DFT results

YGe$_3$ (space group Cmcm, #63) (temperature: 900, phases: crystal) was studied in r²SCAN, where its crystal volume V at T = 900 K from ab initio MD equals 21.55 Å³ per atom.